Calculated properties

Ru diffusion along the coincidence-site-lattice interface between Cu(111) and Ti(0001), matched at 4:3 surface cells, rotated by 30°, Ti strained by -0.6% and -0.6% / DFT-r2SCAN (remark: this method missed its lab check; an idealized interface; metastable, as the host can rebuild around the defect; the defect probably lies lower away from the interface) / ΔE$_{int}$ for Ru (interstitial or interstitialcy, relative to the most stable Ru state there) 1.47 eV